- NiRh₄Zn₂Sn intermetallic (P4/mmm, No. 123): r2SCAN magnetic moment per atom 0.29 μB per atom
- Br₂Cl₄Cs₂Pa (C2/m, No. 12): r2SCAN+rVV10 magnetic moment per atom 0.11 μB per atom
- NiRh₄CuGa₂ intermetallic (P4/mmm, No. 123): r2SCAN magnetic moment per atom 0.30 μB per atom
- Y₂Co₂Ga₃ intermetallic (C2/m, No. 12): r2SCAN magnetic moment per atom 0.00 μB per atom
- LaNi₄Rh intermetallic (Cmmm, No. 65): r2SCAN magnetic moment per atom 0.37 μB per atom
- CsCrMoF6 (C2/c): r2SCAN+U magnetic moment per atom 0.00 μB per atom
- CsSrCrS4 (P21/m): r2SCAN+rVV10 magnetic moment per atom 0.14 μB per atom
- Heusler Co₂SnV: r2SCAN magnetic moment per atom 0.75 μB per atom; vs measured: saturation moment per atom 0.3 μB (L2_1)
- Na4PtSc3O8 (C2/m): r2SCAN magnetic moment per atom 0.00 μB per atom
- Cl₃Gd₃O₆W (P6₃/m, No. 176): r2SCAN magnetic moment per atom 1.62 μB per atom
- KNaCe2S4 (Imma): r2SCAN+rVV10 magnetic moment per atom 0.25 μB per atom
- AcNpTiO₆ (actinium neptunium titanium oxide) (P312, No. 149): r2SCAN magnetic moment per atom 0.22 μB per atom